Computed values

Formula & Space group & System & Method & Remark & (ρ₀λ)_a, constant mean free path [×10⁻¹⁶ Ω m²] & ρλ along the b axis at constant λ [×10⁻¹⁶ Ω m²] & c-axis ρ₀λ figure of merit in the constant-mean-free-path approximation [×10⁻¹⁶ Ω m²] & ρ·λ (constant-MFP model, with ρ taken as 3/Tr σ) [×10⁻¹⁶ Ω m²] \\
\hline
KGa & Pnma & r2SCAN structure, axes b < c < a & HSE06 & this method found a gap on its coarse mesh, which may be false & 407 & 19.0 & 330 & 51.5 \\